- CuBeBr3 (space group #12): DFT-HSE06 calculated band gap Eg 4.24 eV
- RbNbB2O6 (space group #8): DFT-r2SCAN enthalpy of formation -2.61 eV atom⁻¹
- SrThOS2 (space group #129): r2SCAN+rVV10 mean atomic volume 21.4 Å^3/atom
- zinc thioaluminate (ZnAl2S4) (space group #227), interstitial H: r2SCAN+rVV10, against HSE06's band edges donor level of interstitial hydrogen below the conduction-band minimum 1.14 eV, EA − EV 2.28 eV, min(ET − EV, EC − ET) for the deepest defect level 1.14 eV
- BaGaSiH (space group #156), face: (0 0 1): a learned potential, on slabs that it relaxed and DFT didn't ⟨γ⟩_Wulff (MLIP-relaxed slabs, not DFT-relaxed) 0.89 J/m2, relative area of the predominant {hkl} family on the equilibrium crystal shape (ECS), from MLIP-optimized slabs without DFT reoptimization 52 %, equilibrium morphology flatness from MLFF-optimised slabs without DFT re-optimisation 1.05, Wulff shape elongation (MLIP-relaxed slabs, no DFT relaxation) 1, Wulff shape sphericity (MLIP-relaxed slabs, no DFT relaxation) 0.95, area fraction of {001} facets in the Wulff shape (MLIP-relaxed slabs, no DFT relaxation) 12 %
- NaCl-type cesium fluoride: r2SCAN+rVV10 volumetric mass density 4.79 g cm⁻³, energy above the lowest-energy combination of other phases -359 meV atom⁻¹, atomization energy per atom 3.75 eV atom⁻¹; vs experiment: density 4.5 g/cm³ (B1), cohesive energy 711 kJ/mol (heats of formation)
- Zr3Nb2Ga3B (space group #193): DFT-r2SCAN enthalpy of formation -0.63 eV atom⁻¹
- Ba2P7Cl (space group #11): r2SCAN+rVV10 net magnetic moment μ 0.00 Bohr magnetons per atom
- K2SiCl6 (space group #225): evGW0 from r2SCAN minimum vertical QP gap in eigenvalue-only self-consistent GW with fixed W (evGW0) 6.51 eV
- Sc2Ru (space group #140), no spin: DFT-PBE volumetric mass density 5.29 g cm⁻³, atomization energy per atom 5.43 eV atom⁻¹, DOS(EF) 0.66 per eV per atom
- Tl2Mn2O7 (space group Fd-3m): r2SCAN+U calculated Eg (direct) 1.02 eV
- BaSrPtTe (space group #216): r2SCAN+rVV10 volumetric mass density 7.45 g cm⁻³, atomization energy per atom 4.42 eV atom⁻¹
- beryllium silicate (Be2SiO4) (space group #122), (1 1 0) slab: DFT-r2SCAN ionisation energy 8.90 eV
- hBN with C on B(0,0) B(0,1) B(1,1) B(1,2) N(0,0) N(0,1) N(1,1) N(1,2) at (+1, +1)% strain: r2SCAN Berry phase and orbital centroids Stark dipole moment 5.12 D
- BaLaPt2Si2 (space group P21): DFT-r2SCAN calculated band gap Eg 0.00 eV
- Σ5(100) twist GB in Cu with co-segregated Ti and Zr: DFT-PBE work of separation 2.66 J/m2, segregation energy E_seg -0.886 eV per solute, weakest-bound solute segregation energy -0.796 eV